Calculated properties

At the r²SCAN+rVV10 level, monoclinic ordered CSi₀.₅Ge₂.₅ [Pm, No. 6] (remark: doubtful: it includes the strain energy of another functional's geometry) shows a mixing energy relative to CSi₃ and CGe₃ in the Pmmn structure of 3.450 meV per atom.

At the hybrid DFT (HSE06) level, a neutral W interstitial in Nb3WAl2C2 [P3m1] (32-atom cell, from the pure elements) (remark: doubtful: it includes the strain energy of another functional's geometry) shows a defect formation enthalpy ΔH_f of 3.4 eV.

At the hybrid DFT (HSE06) level, TiNb6Ga [Amm2] shows an average DOS within approximately ±0.4 eV of the Fermi level of 0.820 states/eV per atom.

According to DFT-PBEsol, the (100) surface of FeCo4Ge [C2/m] (14.9 Å film) has a mean nearest-neighbour distance of 2.411 Å, an extent of the slab's atomic coordinates along the surface normal of 13.45 Å and a minimum interatomic distance of 2.363 Å.

According to hybrid DFT (HSE06), the monoclinic La₃Ni₄Ga₂ (010) surface [C2/m, No. 12] (6.3 Å film) has a calculated bandgap energy of 0.0 eV.

At the DFT (r2SCAN) level, monoclinic Co₂Pt₆Cu₅Ni₃ [C2, No. 5] shows an average DOS within approximately ±0.4 eV of the Fermi level of 0.788 states/eV per atom, a spin polarization around the Fermi energy of -52.06 % and a highest spin magnetic moment among all atomic sites of 2.133 Bohr magnetons.

At the r²SCAN+rVV10 level, Li2Ta5NbO16 [Pc] (remark: doubtful) shows a conduction-band effective mass of 2.11 m0.

According to DFT (r2SCAN), the (0001) surface of Pt8Ag [P-31m] (13.6 Å film) has a mean nearest-neighbour distance of 2.768 Å, an extent of the slab's atomic coordinates along the surface normal of 11.41 Å and a minimum interatomic distance of 2.763 Å.

At the SCAN+rVV10 level, the (11-20) surface of RbCrSe2 [R3m] (3.8 Å film) shows a highest spin magnetic moment among all atomic sites of 3.240 Bohr magnetons.

At the DFT-PBEsol level, indium-site zirconium (Zr_In) in monoclinic In₂Ge₂O₇ (1 in 6) shows a substitution energy E_sub of -4.4 eV.

At the DFT (r2SCAN) level, monoclinic SrAuO₂ [C2/m, No. 12] shows a calculated max. energy gap near E_F of 1.834 eV and a calculated HOMO-LUMO gap of 1.834 eV.

According to DFT (LDA), a neutral silicon vacancy (V_Si) (site 3 of 7) in orthorhombic Si₁₃C [Imm2, No. 44] (28-atom cell) (remark: doubtful) has a net spin magnetisation per cell of 0.370 Bohr magnetons and a highest spin magnetic moment among all atomic sites of 0.078 Bohr magnetons.